Calculated properties

We ran r²SCAN on a wolframite nickel tungstate(001) slab (slab thickness = 9.8 Å) and found that its total magnetic moment per atom is 0.33 μ_B/atom.

When a L10 NiFe(101) slab (slab thickness = 6.1 Å) is calculated with RPBE, the total magnetic moment per atom is 1.72 μ_B/atom.

We ran LDA on a sheet of MnPtSe2S2 and found that its total magnetic moment per atom is 0.50 μ_B/atom.

When the (100) surface of PtNi6 (space group C2/m) (14.9 Å film) is calculated with LDA, the total magnetic moment per atom is 0.60 μ_B/atom.

We ran PBEsol on an iron monoantimonide(11-20) slab (space group No. 194) (slab thickness = 8.0 Å) and found that its total magnetic moment per atom is 1.00 μ_B/atom.

When a thin film exposing the (100) face of Co2 Ir1 Ni1 (~10 Å slab cut parallel to the {100} planes of the tetragonal parent structure) is calculated with PBEsol, the total magnetic moment per atom is 1.12 μ_B/atom.

We ran PW91 on a thin film exposing the (001) face of Co1 Ni1 Pt1 (~13 Å thick ({0001} of the parent hexagonal lattice), outermost Pt replaced by Au) and found that its total magnetic moment per atom is 0.89 μ_B/atom.

When O3 Pr1 Ti1 (space group No. 167) is calculated with PBE, the total magnetic moment per atom is 0.50 μ_B/atom. Experiment gives O3 Pr1 Ti1 (phase not stated) a saturation moment per atom of 0.1 μB (4.2 K, net moment of non-collinear magnetic structure, magnetization).

We ran PBEsol on an O4 Ru1 Ti1(010) slab (space group No. 65) (slab thickness = 9.9 Å) and found that its total magnetic moment per atom is 0.18 μ_B/atom.

We ran LDA on Br6 Cs2 Hf1 Ti1 (space group No. 164) and found that its total magnetic moment per atom is 0.16 μ_B/atom.

We ran HSEsol on a freestanding sheet of Br6 Ni1 Sn1 (space group No. 146) (layer number N = 1) and found that its total magnetic moment per atom is 0.25 μ_B/atom.

When the (100) surface of CdMnS2 (space group Pmn21) (4.1 Å film) is calculated with PBEsol, the total magnetic moment per atom is 1.25 μ_B/atom.